II-Ni₄Nb₂O₉, V(O) (q = 0), O-rich; r2SCAN+U; formation energy 5.24 eV
RuTeSe in #198, V(Se) (q = 0), Se-rich; r²SCAN; formation energy 3.45 eV
Ag₂HgS₂ in #12, V(S) (q = 0), S-rich; r2SCAN+rVV10; formation energy 1.46 eV
ordered Mg₀.₅Cd₀.₅Te in #115, V(Te) (q = 0), Te-rich; r2SCAN+rVV10; formation energy 3.20 eV